Calculated properties

thermal ALD of NbSi2 on Si-terminated NbSi2(10-12) from Nb(N(CH3)2)5, then SiHCl3, then H2, doses: 10 Pa for 2 s then 100 Pa for 10 s then 100 Pa for 10 s, with 5 s purges; a mean-field microkinetic model on RPBE//rev-vdW-DF2 (worse than guessing on published processes) (remark: this model missed its lab check; growth from the precursor alone may be false; the model has no sink for the precursor's carbon, so any that stays limits growth; saturation is unsure, as dense layers rebuild the surface; no growth of NbSi2; that may be false, as this functional puts deposition too far uphill); net Nb growth per cycle (100 °C): 0.00 atoms/nm²; net Si growth per cycle (100 °C): 0.00 atoms/nm²; net Nb growth per cycle (200 °C): 0.00 atoms/nm²; net Si growth per cycle (200 °C): 0.00 atoms/nm²